According to PBE, TaBi2VO10 (tantalum bismuth vanadium oxide) (space group Amm2) (remark: doubtful: it includes the strain energy of another functional's geometry) has a formation energy of -1.5 eV per atom.
According to PBE, intermetallic PdAg4Cd2In (space group R-3m) (pressure: 6 GPa) has a change in volume of -5.958 %.
At the PET-MAD-S 1.6 (machine-learned potential) level, AgBi2 (space group I4/mmm) shows a formation energy of 0.2 eV per atom.
According to PET-OMat-S (machine-learned potential), Be3HgS2Se2 (space group R3m) has a bulk modulus of 66 GPa.